## zinc-blende GaP in F-43m, interstitial H, charge 0, spin 1/2, about C3v symmetry, nucleus: Ga with 4 P at 2.37 to 2.63 Å, with the most spin
HSE results
remark: this charge is never the stable one
local spin population from Voronoi analysis: 0.271 electrons
s-projected spin magnetization within the atom's PAW sphere: 0.091 electrons
PAW-sphere p spin population of the atom: 0.160 electrons
integrated d spin density inside the atomic PAW sphere: 0.002 electrons